DFT results

With r2SCAN+U, we obtain for Mg3Fe2O5 (Cm) a V/N of 10.0 A^3/atom.
With DD-r2SCANH with spin-orbit coupling, we obtain for delafossite CuLaO2 a computed electronic band gap of 4.47 eV.
With DFT-r2SCAN, we obtain for U2IrGe2 (C2/m) (no spin) a crystallographic density Dx of 13.70 g/cm^3, an atomization energy per atom of 5.58 eV/atom and a density of states at the Fermi level of 2.224 per eV per atom.
With diffusion Monte Carlo on cohesion (with LDA's fixed nodes, against r2SCAN+rVV10), we obtain for B4C (Cm) a cohesive energy correction ΔE_coh from diffusion quantum Monte Carlo of -0.22 eV/atom.
With DFT-PBE, we obtain for TaNiTe2 (Pmna) a magnetization M of 0.00 μ_B/atom.
Calculations on CdB2O4 (C2) with DFT-r2SCAN yield a V/N of 8.8 A^3/atom.
Calculations on ReNF (Pca2_1) (no spin) with DFT-r2SCAN yield a V/N of 11.4 A^3/atom.
With DFT-r2SCAN, we obtain for SrRh4SbAs2 (P4/mmm) (no spin) a formation enthalpy of -0.72 eV/atom.